Simulation summary

crystal	case	method	result
[Cu(NH<sub>2</sub>OH)(H<sub>2</sub>O)<sub>3</sub>]⁺ in aqueous solution	roughly seesaw, singlet, ligand bound by 1 amine N, protonated at O on N; ligand, in any protonation state: hydroxylamine	B3LYP-D4/C-PCM with 12 explicit outer waters	average Cu–N(amine) bond length 2.010 Å; mean Cu–O(H2O) bond length 2.244 Å; number of hydrogen bonds donated to outer-sphere water molecules 7; total number of HBs accepted from the outer solvating waters 3
Cu(C<sub>5</sub>H<sub>7</sub>NO<sub>4</sub>)(H<sub>2</sub>O)⁻ (aq)	T-shaped, singlet, ligand bound by 1 amine N and 1 carboxyl O; ligand, in any protonation state: L-glutamate	B3LYP-D4/C-PCM with 12 explicit outer waters	average Cu–N(amine) bond length 1.948 Å; average Cu–O(carboxyl) bond length 2.497 Å; mean Cu–O(H2O) bond length 1.938 Å; number of hydrogen bonds donated to outer-sphere water molecules 3; total number of HBs accepted from the outer solvating waters 9
[Cu(C<sub>2</sub>H<sub>8</sub>N<sub>2</sub>)(H<sub>2</sub>O)]⁺ in aqueous solution	trigonal planar, singlet, ligand bound by 2 amine N; ligand, in any protonation state: ethylenediamine	B3LYP-D4/C-PCM with 12 explicit outer waters	average Cu–N(amine) bond length 2.103 Å; mean Cu–O(H2O) bond length 1.985 Å; number of hydrogen bonds donated to outer-sphere water molecules 5; total number of HBs accepted from the outer solvating waters 1
[Cu(CH<sub>5</sub>N)(H<sub>2</sub>O)<sub>3</sub>]⁺ in aqueous solution	roughly seesaw, singlet, ligand bound by 1 amine N; ligand, in any protonation state: methylamine	B3LYP-D4/C-PCM with 12 explicit outer waters	average Cu–N(amine) bond length 1.980 Å; mean Cu–O(H2O) bond length 2.278 Å; number of hydrogen bonds donated to outer-sphere water molecules 7; total number of HBs accepted from the outer solvating waters 3